When La at the Zn position (La_{Zn}) in ZnO (1E20 defects/cc, defect charge +1, free-carrier scattering off) is calculated with HSE06 (partly with r2SCAN force constants) + T-matrix and Boltzmann transport (remark: the same calculation in r2SCAN missed its lab check on dopants that give free carriers; the defect's scattering is probably a little low), the in-plane (⊥ c) lattice thermal conductivity at 300 K is 28.3 W/(m·K) and the κL ∥ c at 300 K is 29.2 W/(m·K).

We ran r2SCAN + T-matrix and Boltzmann transport on Re at the In position (Re_{In}) in InP (electrically neutral) (remark: this method missed its lab check) and found that its phonon thermal conductivity at 300 K and a defect density of 1 × 10¹⁷ cm⁻³ is 64.1 W/(m·K), its phononic thermal conductivity at 300 K with 1 × 10¹⁸ defects per cubic centimeter is 63.3 W/(m·K), its κ_lat(300 K) at a defect concentration of 1×10¹⁹ cm⁻³ is 56.8 W/(m·K), its lattice thermal conductivity κL (300 K, 1e20 defects/cm³) is 34.3 W/(m·K) and its lattice thermal conductivity κL (300 K, 1e21 defects/cm³) is 15.2 W/(m·K).

When interstitial Ni in AlSb (F-43m) (neutral, 1e20 defects/cm³) is calculated with HSE06 (partly with r2SCAN force constants) + T-matrix and Boltzmann transport (remark: the same calculation in r2SCAN missed its lab check), the 300 K lattice thermal conductivity with phonon MFPs boundary-limited to 20 nm is 4.77 W/(m·K), the 300 K lattice thermal conductivity with phonon MFPs boundary-limited to 100 nm is 10.0 W/(m·K) and the 300 K lattice thermal conductivity with phonon MFPs boundary-limited to 1000 nm is 19.3 W/(m·K).

We ran PBEsol (partly with r2SCAN force constants) + T-matrix and Boltzmann transport on interstitial Si in zinc-blende AlAs (F-43m) (charge +2, no free-carrier scattering, 1e20 defects/cm³) (remark: the same calculation in r2SCAN missed its lab check on dopants that give free carriers; the defect's scattering is probably a little low) and found that its phonon thermal conductivity at 300 K including only the defect's force-constant perturbation and not its mass is 30.2 W/(m·K).